Relaxed structures from a DFT study of NH2NH adsorbed on Rh(111) precovered with 1.9 (EtCp) per nm²

They can include metastable forms and reference structures, such as a clean host or a free molecule. Learned potentials proposed many of the starting structures, and made any amorphous part.

A slab (C21H30N2Rh100), relaxed in rev-vdW-DF2 with the first 50 atoms held:
153
Lattice="13.4753 0 0 -6.7377 11.67 0 0 0 25" pbc="T T F"
Rh 0 1.556 6
Rh 2.695 1.556 6
Rh 5.39 1.556 6
Rh 8.085 1.556 6
Rh 10.78 1.556 6
Rh -1.347 3.89 6
Rh 1.348 3.89 6
Rh 4.043 3.89 6
Rh 6.738 3.89 6
Rh 9.433 3.89 6
Rh -2.695 6.224 6
Rh 0 6.224 6
Rh 2.695 6.224 6
Rh 5.39 6.224 6
Rh 8.085 6.224 6
Rh -4.043 8.558 6
Rh -1.347 8.558 6
Rh 1.348 8.558 6
Rh 4.043 8.558 6
Rh 6.738 8.558 6
Rh -5.39 10.892 6
Rh -2.695 10.892 6
Rh 0 10.892 6
Rh 2.695 10.892 6
Rh 5.39 10.892 6
Rh 1.348 0.778 8.2
Rh 4.043 0.778 8.2
Rh 6.738 0.778 8.2
Rh 9.433 0.778 8.2
Rh 12.128 0.778 8.2
Rh 0 3.112 8.2
Rh 2.695 3.112 8.2
Rh 5.39 3.112 8.2
Rh 8.085 3.112 8.2
Rh 10.78 3.112 8.2
Rh -1.347 5.446 8.2
Rh 1.348 5.446 8.2
Rh 4.043 5.446 8.2
Rh 6.738 5.446 8.2
Rh 9.433 5.446 8.2
Rh -2.695 7.78 8.2
Rh 0 7.78 8.2
Rh 2.695 7.78 8.2
Rh 5.39 7.78 8.2
Rh 8.085 7.78 8.2
Rh -4.043 10.114 8.2
Rh -1.347 10.114 8.2
Rh 1.348 10.114 8.2
Rh 4.043 10.114 8.2
Rh 6.738 10.114 8.2
Rh 2.688 4.668 10.346
Rh 8.091 4.667 10.343
Rh 0.003 0 10.371
Rh -1.341 2.33 10.383
Rh 1.331 2.328 10.368
Rh 6.757 2.323 10.371
Rh 9.429 2.324 10.381
Rh 4.043 2.35 10.397
Rh -2.693 4.686 10.377
Rh -0.004 4.685 10.367
Rh 5.392 4.667 10.352
Rh -4.031 6.996 10.368
Rh -1.342 7.003 10.375
Rh 1.35 6.995 10.417
Rh 4.039 7.011 10.361
Rh 6.724 7.006 10.384
Rh -5.382 9.346 10.38
Rh -2.683 9.332 10.355
Rh -0.002 9.338 10.399
Rh 2.686 9.341 10.364
Rh 5.391 9.347 10.36
Rh -4.049 11.662 10.377
Rh -1.334 11.664 10.373
Rh 1.347 11.668 10.374
Rh 4.045 11.665 10.374
Rh 2.708 1.572 12.506
Rh 5.363 1.581 12.509
Rh 10.778 1.589 12.5
Rh -1.351 3.876 12.505
Rh 1.312 3.873 12.504
Rh 6.754 3.892 12.504
Rh 9.412 3.901 12.518
Rh 8.078 6.214 12.516
Rh 1.382 8.533 12.507
Rh 6.741 8.537 12.513
Rh -4.055 8.565 12.504
Rh 4.045 8.574 12.518
Rh -2.692 10.883 12.505
Rh 4.014 3.892 12.598
Rh 2.685 6.19 12.607
Rh 5.439 6.25 12.575
Rh -1.355 8.563 12.588
Rh 2.703 10.885 12.579
Rh 5.387 10.88 12.592
Rh 0.002 1.557 12.719
Rh 8.084 1.579 12.736
Rh -2.735 6.218 12.728
Rh -0.013 6.209 12.721
Rh -5.371 10.878 12.716
Rh -0.009 10.901 12.713
N 3.588 5.177 14.181
N 4.795 5.875 14.569
C -1.321 8.037 14.626
C 2.262 11.167 14.615
C 5.854 11.155 14.631
C 12.811 0.95 14.704
C 8.82 0.962 14.692
C 0.751 1.204 14.742
C -0.753 5.735 14.746
C -0.204 7.064 14.702
C -2.553 7.235 14.692
C 7.196 10.544 14.694
C 0.905 10.594 14.681
C 7.414 1.28 14.808
C -2.236 5.832 14.798
C -5.272 11.571 14.77
C -0.056 11.661 14.76
H 10.189 3.945 14.941
H 7.176 3.405 15.039
H 3.054 4.849 14.998
H -3.497 7.666 15.029
H 3.489 0.49 15.146
H 9.601 1.617 15.088
H 12.057 1.636 15.094
H 4.815 2.457 15.076
H 5.431 5.266 15.1
H 4.582 6.74 15.082
H 0.782 7.323 15.096
H 7.351 9.525 15.058
H 0.735 9.586 15.056
H 1.202 2.109 15.155
H -0.231 4.87 15.163
H -1.278 8.979 15.186
H 3.066 10.684 15.177
H 5.037 10.695 15.195
H -1.059 11.548 15.174
H 8.453 5.744 15.305
H -3.537 10.418 15.262
C -3.968 11.405 15.508
C 6.932 2.483 15.601
C 10.409 4.83 15.576
C 5.454 2.48 15.979
C 9.105 5.401 16.129
H -2.443 4.455 16.411
H 7.538 2.528 16.528
H 5.196 1.618 16.612
H 5.202 3.387 16.553
H 8.56 4.636 16.699
H 9.294 6.253 16.799
C -4.148 11.535 17.028
H 2.193 0.856 17.298
H -4.851 10.777 17.407
H -3.188 11.4 17.55

A slab (C21H30N2Rh100), relaxed in rev-vdW-DF2 with the first 50 atoms held:
153
Lattice="13.4753 0 0 -6.7377 11.67 0 0 0 25" pbc="T T F"
Rh 0 1.556 6
Rh 2.695 1.556 6
Rh 5.39 1.556 6
Rh 8.085 1.556 6
Rh 10.78 1.556 6
Rh -1.347 3.89 6
Rh 1.348 3.89 6
Rh 4.043 3.89 6
Rh 6.738 3.89 6
Rh 9.433 3.89 6
Rh -2.695 6.224 6
Rh 0 6.224 6
Rh 2.695 6.224 6
Rh 5.39 6.224 6
Rh 8.085 6.224 6
Rh -4.043 8.558 6
Rh -1.347 8.558 6
Rh 1.348 8.558 6
Rh 4.043 8.558 6
Rh 6.738 8.558 6
Rh -5.39 10.892 6
Rh -2.695 10.892 6
Rh 0 10.892 6
Rh 2.695 10.892 6
Rh 5.39 10.892 6
Rh 1.348 0.778 8.2
Rh 4.043 0.778 8.2
Rh 6.738 0.778 8.2
Rh 9.433 0.778 8.2
Rh 12.128 0.778 8.2
Rh 0 3.112 8.2
Rh 2.695 3.112 8.2
Rh 5.39 3.112 8.2
Rh 8.085 3.112 8.2
Rh 10.78 3.112 8.2
Rh -1.347 5.446 8.2
Rh 1.348 5.446 8.2
Rh 4.043 5.446 8.2
Rh 6.738 5.446 8.2
Rh 9.433 5.446 8.2
Rh -2.695 7.78 8.2
Rh 0 7.78 8.2
Rh 2.695 7.78 8.2
Rh 5.39 7.78 8.2
Rh 8.085 7.78 8.2
Rh -4.043 10.114 8.2
Rh -1.347 10.114 8.2
Rh 1.348 10.114 8.2
Rh 4.043 10.114 8.2
Rh 6.738 10.114 8.2
Rh 6.739 2.334 10.342
Rh -1.345 2.333 10.376
Rh 1.334 2.323 10.359
Rh 9.439 2.343 10.378
Rh 4.034 2.351 10.389
Rh -2.694 4.669 10.374
Rh -0.014 4.673 10.361
Rh 2.688 4.666 10.351
Rh 5.392 4.669 10.353
Rh 8.107 4.66 10.371
Rh -4.023 6.996 10.372
Rh -1.35 7.007 10.394
Rh 1.355 7.004 10.418
Rh 4.039 7.009 10.355
Rh 6.731 7 10.391
Rh -5.385 9.342 10.375
Rh -2.683 9.332 10.357
Rh 0.003 9.33 10.378
Rh 2.681 9.327 10.367
Rh 5.387 9.349 10.371
Rh -4.051 11.657 10.384
Rh -1.337 11.667 10.376
Rh 1.335 11.66 10.373
Rh 4.045 11.665 10.376
Rh 6.738 11.666 10.374
Rh 10.745 1.538 12.497
Rh 2.709 1.57 12.509
Rh 5.386 1.585 12.522
Rh 8.059 1.572 12.511
Rh 1.305 3.858 12.511
Rh 6.737 3.868 12.503
Rh 0.017 6.205 12.503
Rh 8.074 6.242 12.501
Rh 6.744 8.539 12.51
Rh -4.027 8.568 12.512
Rh 4.037 8.56 12.507
Rh -2.704 10.901 12.504
Rh 2.701 10.893 12.499
Rh 0.013 1.55 12.613
Rh -1.347 3.878 12.584
Rh 4.014 3.884 12.607
Rh 2.683 6.184 12.599
Rh 5.434 6.247 12.576
Rh -1.357 8.574 12.604
Rh 9.406 3.879 12.735
Rh -2.702 6.229 12.71
Rh 1.363 8.551 12.711
Rh -5.372 10.887 12.734
Rh -0.004 10.93 12.725
Rh 5.368 10.883 12.694
N 3.568 5.167 14.178
C 0.017 0.94 14.645
C -1.815 4.113 14.626
N 4.774 5.863 14.573
C -0.854 8.857 14.64
C 12.277 0.097 14.687
C 10.293 3.553 14.704
C -1.977 5.58 14.686
C -3.377 5.897 14.745
C 0.522 8.306 14.701
C 1.459 9.395 14.735
C -0.696 10.324 14.709
C 7.404 10.331 14.736
C 5.928 10.382 14.716
C 1.174 0.01 14.755
C 9.332 4.626 14.782
C 0.701 10.671 14.771
H 2.848 1.338 15.044
H 3.027 4.837 14.987
H 11.321 0.469 15.06
H 10.098 2.551 15.095
H 5.402 5.247 15.105
H -1.185 6.226 15.061
H 4.556 6.721 15.098
H 0.745 7.308 15.084
H 2.471 9.324 15.141
H 7.951 9.475 15.139
H 5.313 9.573 15.116
H -1.483 10.978 15.089
H 8.988 0.434 15.157
H 0.044 1.872 15.221
H -0.998 3.645 15.184
H 7.448 3.677 15.22
H -3.787 6.819 15.166
H -1.665 8.385 15.208
H 7.348 1.085 15.263
H 7.447 5.453 15.311
H -3.544 11.297 15.329
C 7.967 0.205 15.512
C 2.431 0.408 15.484
C 8.037 4.55 15.554
C 2.184 0.609 16.987
C 1.239 11.649 17.032
C 8.285 4.477 17.069
H 1.454 1.411 17.169
H 8.854 3.571 17.328
H 1.871 10.79 17.304
H 8.861 5.347 17.418
H -4.944 11.358 17.446
H 0.223 11.45 17.406
H 3.119 0.877 17.501
H 8.365 0.866 17.556
H 7.335 4.451 17.625

A slab (C21H30N2Rh100), relaxed in rev-vdW-DF2 with the first 50 atoms held:
153
Lattice="13.4753 0 0 -6.7377 11.67 0 0 0 25" pbc="T T F"
Rh 0 1.556 6
Rh 2.695 1.556 6
Rh 5.39 1.556 6
Rh 8.085 1.556 6
Rh 10.78 1.556 6
Rh -1.347 3.89 6
Rh 1.348 3.89 6
Rh 4.043 3.89 6
Rh 6.738 3.89 6
Rh 9.433 3.89 6
Rh -2.695 6.224 6
Rh 0 6.224 6
Rh 2.695 6.224 6
Rh 5.39 6.224 6
Rh 8.085 6.224 6
Rh -4.043 8.558 6
Rh -1.347 8.558 6
Rh 1.348 8.558 6
Rh 4.043 8.558 6
Rh 6.738 8.558 6
Rh -5.39 10.892 6
Rh -2.695 10.892 6
Rh 0 10.892 6
Rh 2.695 10.892 6
Rh 5.39 10.892 6
Rh 1.348 0.778 8.2
Rh 4.043 0.778 8.2
Rh 6.738 0.778 8.2
Rh 9.433 0.778 8.2
Rh 12.128 0.778 8.2
Rh 0 3.112 8.2
Rh 2.695 3.112 8.2
Rh 5.39 3.112 8.2
Rh 8.085 3.112 8.2
Rh 10.78 3.112 8.2
Rh -1.347 5.446 8.2
Rh 1.348 5.446 8.2
Rh 4.043 5.446 8.2
Rh 6.738 5.446 8.2
Rh 9.433 5.446 8.2
Rh -2.695 7.78 8.2
Rh 0 7.78 8.2
Rh 2.695 7.78 8.2
Rh 5.39 7.78 8.2
Rh 8.085 7.78 8.2
Rh -4.043 10.114 8.2
Rh -1.347 10.114 8.2
Rh 1.348 10.114 8.2
Rh 4.043 10.114 8.2
Rh 6.738 10.114 8.2
Rh 8.086 0.001 10.342
Rh 4.033 2.333 10.349
Rh -2.693 9.328 10.333
Rh -1.34 2.331 10.361
Rh 1.339 2.334 10.362
Rh 9.438 2.341 10.363
Rh 6.738 2.356 10.373
Rh -0.002 4.684 10.382
Rh 2.696 4.676 10.365
Rh 5.404 4.665 10.366
Rh 8.083 4.671 10.377
Rh 10.773 4.669 10.356
Rh -1.337 6.986 10.385
Rh 1.344 6.999 10.377
Rh 4.047 6.998 10.369
Rh 6.752 7.005 10.377
Rh 9.427 7.003 10.387
Rh -5.377 9.335 10.395
Rh 0 9.307 10.406
Rh 2.686 9.326 10.362
Rh 5.39 9.341 10.383
Rh -6.736 11.664 10.373
Rh -4.047 11.657 10.386
Rh -1.352 11.663 10.369
Rh 4.061 11.657 10.376
Rh 8.078 1.532 12.501
Rh 2.708 1.592 12.508
Rh 5.382 1.569 12.517
Rh 10.757 1.569 12.504
Rh -1.363 3.885 12.519
Rh 1.343 3.869 12.508
Rh 4.04 3.88 12.511
Rh -2.679 6.187 12.493
Rh 5.371 6.229 12.505
Rh 6.733 8.547 12.506
Rh 4.049 8.57 12.51
Rh 0.021 10.921 12.508
Rh 2.677 10.896 12.509
Rh -0.018 1.574 12.604
Rh 9.429 3.872 12.612
Rh 2.703 6.198 12.582
Rh -4.02 8.58 12.584
Rh -1.385 8.581 12.555
Rh -2.68 10.955 12.562
Rh 8.085 6.233 12.694
Rh 1.341 8.568 12.685
Rh -5.404 10.904 12.682
Rh 6.726 3.87 12.754
Rh 0 6.209 12.794
Rh 5.354 10.903 12.76
N -2.694 8.818 14.18
C -0.024 0.99 14.631
C 8.918 4.193 14.639
C 2.295 6.436 14.629
N -2.633 10.212 14.564
C 1.176 0.131 14.664
C 8.761 5.664 14.675
C 7.36 5.988 14.723
C 2.21 7.906 14.653
C 0.828 8.299 14.737
C -5.976 10.422 14.715
C 12.277 0.086 14.777
C 7.545 3.625 14.776
C 6.607 4.719 14.764
C 0.907 5.926 14.799
C 0.023 7.059 14.796
C 6.024 10.399 14.767
H 7.86 1.503 14.92
H 5.334 1.794 14.915
H -1.355 4.144 14.95
H 2.788 10.856 14.904
H 2.134 0.526 15.014
H 10.622 1.446 14.972
H 1.147 3.804 15.043
H 9.555 6.317 15.046
H -2.668 8.204 15.007
H 3.044 8.531 14.975
H -1.74 10.436 15.025
H 6.946 6.92 15.115
H -5.388 9.586 15.102
H -0.019 1.924 15.201
H 9.728 3.734 15.222
H 5.593 4.662 15.166
H 3.113 5.934 15.162
H -0.97 7.036 15.247
H 0.488 9.243 15.169
H 5.482 9.546 15.181
H -3.425 10.479 15.164
C 11.066 0.591 15.528
C 7.37 2.314 15.504
C 0.669 4.653 15.575
C 5.941 1.907 15.837
C 3.247 11.237 15.84
C -0.788 4.333 15.884
H 9.182 0.018 16.442
H 5.931 0.943 16.371
H 7.956 2.391 16.443
H -1.282 5.162 16.416
H 3.65 10.379 16.4
H 11.443 1.022 16.478
H 5.441 2.653 16.474
H -0.871 3.438 16.52
H 1.23 4.757 16.526

A slab (C21H30N2Rh100), relaxed in rev-vdW-DF2 with the first 50 atoms held:
153
Lattice="13.4753 0 0 -6.7377 11.67 0 0 0 25" pbc="T T F"
Rh 0 1.556 6
Rh 2.695 1.556 6
Rh 5.39 1.556 6
Rh 8.085 1.556 6
Rh 10.78 1.556 6
Rh -1.347 3.89 6
Rh 1.348 3.89 6
Rh 4.043 3.89 6
Rh 6.738 3.89 6
Rh 9.433 3.89 6
Rh -2.695 6.224 6
Rh 0 6.224 6
Rh 2.695 6.224 6
Rh 5.39 6.224 6
Rh 8.085 6.224 6
Rh -4.043 8.558 6
Rh -1.347 8.558 6
Rh 1.348 8.558 6
Rh 4.043 8.558 6
Rh 6.738 8.558 6
Rh -5.39 10.892 6
Rh -2.695 10.892 6
Rh 0 10.892 6
Rh 2.695 10.892 6
Rh 5.39 10.892 6
Rh 1.348 0.778 8.2
Rh 4.043 0.778 8.2
Rh 6.738 0.778 8.2
Rh 9.433 0.778 8.2
Rh 12.128 0.778 8.2
Rh 0 3.112 8.2
Rh 2.695 3.112 8.2
Rh 5.39 3.112 8.2
Rh 8.085 3.112 8.2
Rh 10.78 3.112 8.2
Rh -1.347 5.446 8.2
Rh 1.348 5.446 8.2
Rh 4.043 5.446 8.2
Rh 6.738 5.446 8.2
Rh 9.433 5.446 8.2
Rh -2.695 7.78 8.2
Rh 0 7.78 8.2
Rh 2.695 7.78 8.2
Rh 5.39 7.78 8.2
Rh 8.085 7.78 8.2
Rh -4.043 10.114 8.2
Rh -1.347 10.114 8.2
Rh 1.348 10.114 8.2
Rh 4.043 10.114 8.2
Rh 6.738 10.114 8.2
Rh 2.69 4.662 10.345
Rh -2.692 9.338 10.338
Rh -0.001 -0.001 10.374
Rh 2.684 0 10.369
Rh 8.088 0 10.377
Rh 10.774 0.002 10.399
Rh 1.323 2.322 10.37
Rh 6.751 2.328 10.359
Rh 9.437 2.334 10.398
Rh 12.129 2.325 10.401
Rh 4.04 2.351 10.396
Rh -0.015 4.66 10.358
Rh 5.4 4.665 10.358
Rh 8.107 4.653 10.371
Rh 10.779 4.664 10.376
Rh -4.029 6.99 10.367
Rh -1.356 6.998 10.375
Rh 1.363 6.997 10.393
Rh 4.044 7.013 10.355
Rh 6.731 6.998 10.386
Rh -5.391 9.347 10.369
Rh 0.006 9.345 10.374
Rh 2.697 9.36 10.376
Rh 5.388 9.352 10.361
Rh -1.337 11.668 10.372
Rh 2.711 1.561 12.504
Rh 5.358 1.583 12.512
Rh 10.775 1.551 12.503
Rh 1.306 3.878 12.506
Rh 6.737 3.875 12.509
Rh 0.013 6.241 12.512
Rh 8.069 6.236 12.499
Rh 1.349 8.523 12.508
Rh 6.745 8.535 12.507
Rh -4.023 8.571 12.499
Rh -1.365 8.568 12.514
Rh 4.044 8.569 12.512
Rh -2.696 10.875 12.506
Rh 8.062 1.56 12.599
Rh -1.342 3.907 12.596
Rh 4.012 3.891 12.603
Rh 2.676 6.196 12.602
Rh 5.432 6.253 12.573
Rh 5.393 10.874 12.6
Rh 0.014 1.553 12.748
Rh 9.419 3.904 12.719
Rh -2.692 6.26 12.72
Rh -5.367 10.874 12.691
Rh -0.034 10.882 12.693
Rh 2.68 10.873 12.749
N 3.574 5.183 14.172
C 8.01 0.997 14.633
C -1.801 4.221 14.634
N 4.783 5.872 14.568
C 5.921 11.115 14.632
C 6.818 0.126 14.68
C 9.173 0.084 14.722
C 12.863 0.908 14.722
C 10.31 3.651 14.699
C 9.357 4.727 14.74
C -1.974 5.686 14.702
C 0.502 10.424 14.745
C 7.273 10.522 14.677
C -5.228 11.576 14.739
C 0.8 1.207 14.808
C -3.376 6.013 14.773
C 1.983 10.384 14.811
H 5.845 0.485 15.021
H 1.245 3.318 14.962
H 3.027 4.874 14.986
H 3.612 8.977 14.986
H 7.453 9.503 15.025
H 10.123 0.409 15.15
H 10.114 2.656 15.096
H 5.415 5.247 15.087
H -1.183 6.346 15.071
H 4.574 6.726 15.103
H 1.491 7.59 15.095
H -0.121 9.614 15.124
H -4.213 11.444 15.117
H 12.105 1.564 15.154
H 8.004 1.938 15.196
H 3.477 2.136 15.172
H -0.988 3.758 15.203
H 8.351 4.64 15.158
H 8.514 7.402 15.162
H -3.341 8.107 15.246
H 5.117 10.644 15.207
C -3.929 7.21 15.508
C 1.348 2.4 15.578
C 2.739 9.312 15.585
C 2.799 2.259 16.036
C 1.909 8.094 15.986
H 0.701 2.557 16.462
H 2.534 7.363 16.524
H 3.156 9.784 16.496
H 3.116 3.157 16.591
H 2.93 1.399 16.71
H 1.078 8.368 16.655
C -3.917 6.997 17.03
H 8.957 6.119 17.314
H -2.892 6.832 17.396
H -4.328 7.875 17.55
